First-principles data

HSE06 hybrid DFT run on Al4PAs2Sb in Amm2, Te substituting for As, 1 in 12 (remark: doubtful: it includes the strain energy of another functional's geometry) finished: substitutional energy = 1.33 eV
r2SCAN meta-GGA run on In5Ga2As7 in Cm, Ge substituting for Ga (site 1 of 2), 1 in 6 (remark: doubtful) finished: substitutional energy = 1.14 eV
HSE06+D3(BJ) run on Sb₂Se₂Te in R3̄m, Ga on the Sb site, 1 of 26 replaced finished: substitutional energy = -0.29 eV
DFT (PBEsol) run on Ti₅Nb₃C₂N₆ in Pm, Hf on the Nb site (next to 1 C and 5 N), 1 of 6 replaced finished: substitutional energy = -1.16 eV
DFT-LDA run on Hf2CN in Pmm2, O substituting for N (site 3 of 4), 1 in 8 (remark: doubtful: it includes the strain energy of another functional's geometry) finished: substitutional energy = -1.23 eV
PET-OMat-S (machine-learned potential) run on zincblende BeS, Co on the Be site, 1 of 27 replaced finished: substitutional energy = 2.21 eV
r2SCAN meta-GGA run on InGaZnO₄ in R3m, Se on the Ga site, 1 of 4 replaced finished: substitutional energy = 6.15 eV
MACE-MPA-0 (machine-learned potential) run on TiGeN₂O in Cc, Si on the Ge site, 1 of 6 replaced finished: substitutional energy = -2.58 eV
HSE06 hybrid DFT run on rhombohedral perovskite BiAlO₃, P on the Bi site, 1 of 8 replaced (remark: doubtful: it includes the strain energy of another functional's geometry) finished: substitutional energy = -0.59 eV
LAK run on stannite Cu₂CdGeSe₄ in I4̄2m, Na on the Cd site, 1 of 4 replaced (remark: doubtful: it includes the strain energy of another functional's geometry) finished: substitutional energy = -0.38 eV
r2SCAN meta-GGA run on CuCNS in P6₃mc, Ca on the Cu site, 1 of 8 replaced finished: substitutional energy = -0.72 eV
HSE06 hybrid DFT run on Cu₃Sn in I4/mmm, Au on the Cu site (site 2 of 2), 1 of 24 replaced finished: substitutional energy = 0.00 eV